ilmenite-type lithium metaniobate, Ni substitutional on Li, 1 of 8 replaced by DFT-r2SCAN -> net spin moment of the cell 1 μB, largest spin moment on one atom 1.397 μB
Ti3Cr2C2N3 (R-3m), neutral Ti vacancy (next to 3 C and 3 N), 40-atom cell by DFT-HSE06 -> net spin moment of the cell 22 μB, largest spin moment on one atom 2.571 μB